Computed values

Zn3Al2Si3N8 (Pm, no. 6) / r²SCAN (remark: doubtful: it includes the strain energy of another functional's geometry) / energy of formation -1.05 eV per atom
Ru3Ga (P63/mmc, no. 194) / PBE (remark: doubtful: it includes the strain energy of another functional's geometry) / energy of formation 0.09 eV per atom
CsKGe2I6 (R3m, no. 160) / WC / energy of formation -1.22 eV per atom
SnS2 (Fd-3m) / PET-MAD-S 1.6 (machine-learned potential) / energy of formation -0.52 eV per atom [experiment: SnS2 (P-3m1): formation enthalpy -40 kcal/mol (298 K)]